First-principles data

Zn2Cd4Ca (I4/mmm, No. 139) by MACE-MPA-0 (machine-learned potential) -> lowest ω_opt(Γ) (< 0 if imaginary) 25.70 1/cm
MgAl2O4 spinel (Fd-3m) by PBEsol -> lowest ω_opt(Γ) (< 0 if imaginary) 254.3 1/cm, lattice thermal conductivity at room temperature, averaged over x, y and z 34.41 W m-1 K-1, mean phonon thermal conductivity κph at room temperature, excluding phonon-isotope scattering 34.82 W m-1 K-1 [measured: thermal conductivity 14.6 W/(m K) (spinel, 298 K)]
IrZr2 (I4/mcm, No. 140) by PET-OMat-S (machine-learned potential) -> lowest ω_opt(Γ) (< 0 if imaginary) 91.05 1/cm
Au6LiAg (Cmmm), -1.5% uniaxial strain along [010] by r2SCAN -> lowest ω_opt(Γ) (< 0 if imaginary) 51.35 1/cm
MnVNb2 (Fm-3m, No. 225) by r2SCAN -> lowest ω_opt(Γ) (< 0 if imaginary) 221.8 1/cm
SbGa3Se4Te2 (Cm, No. 8) by r2SCAN -> lowest ω_opt(Γ) (< 0 if imaginary) 32.08 1/cm
Zn3MgS3Te (Pmn2_1, No. 31) by HSE06 -> lowest ω_opt(Γ) (< 0 if imaginary) 56.15 1/cm
BaPdO3 (P63mc), -2.4% uniaxial strain along [11-20] by r2SCAN -> lowest ω_opt(Γ) (< 0 if imaginary) 74.31 1/cm, average ε∞ 5.362, isotropically averaged refractive index n(λ → ∞) 2.316
AgKC2 (P4/mmm, No. 123) by LDA -> lowest ω_opt(Γ) (< 0 if imaginary) 68.27 1/cm
ZnTiHf (P4/nmm, No. 129) by r2SCAN -> lowest ω_opt(Γ) (< 0 if imaginary) 55.95 1/cm
Sn2CaSe3 (P-3m1, No. 164) by PBEsol -> lowest ω_opt(Γ) (< 0 if imaginary) 57.01 1/cm, lattice thermal conductivity at room temperature, averaged over x, y and z 1.689 W m-1 K-1, in-plane (⊥ c) lattice thermal conductivity at room temperature 1.687 W m-1 K-1, lattice thermal conductivity in the c direction at room temperature 1.695 W m-1 K-1, mean phonon thermal conductivity κph at room temperature, excluding phonon-isotope scattering 1.704 W m-1 K-1
TiHf3CN3 (Pmm2, No. 25) by PET-OMAD-S (machine-learned potential) -> lowest ω_opt(Γ) (< 0 if imaginary) 118.8 1/cm